DFT results

Crystal  Case  Functional  Remark  E_vac − E_VBM [eV]
In6TeSSe4  two-dimensional (2D) nanosheet, uniaxial strain εyy = +1.6%, y in-plane and ⊥ shortest lattice vector  HSE06@PBE  doubtful  6.2
GeBiSbTe4  two-dimensional (2D) nanosheet, biaxial strain ε∥ = +3%  GGA-PBE  doubtful  4.8
SnSSe  two-dimensional (2D) nanosheet  LDA+SOC  doubtful  6.0
Bi2Se3  sheet  PBE+D4  -  5.9
tin oxide SnO  two-dimensional (2D) nanosheet  r²SCAN  -  5.7
MoTeSe  two-dimensional (2D) nanosheet  GGA-PBEsol  -  5.1
SnSiSSe3  two-dimensional (2D) nanosheet, biaxial strain ε∥ = -1.2%  HSE  doubtful  6.0
MoWS3Se  sheet  r²SCAN  doubtful  6.0
lithium indium chloride LiInCl4  two-dimensional (2D) nanosheet  PBE+D3(BJ)  -  8.1
Ge2SSe  two-dimensional (2D) nanosheet  HSE06@PBE  -  4.4
gallium telluride GaTe  two-dimensional (2D) nanosheet  GGA-PBE  -  5.1
InSbTe3  two-dimensional (2D) nanosheet, biaxial strain ε∥ = +0.8%  GGA-PBEsol  doubtful  5.3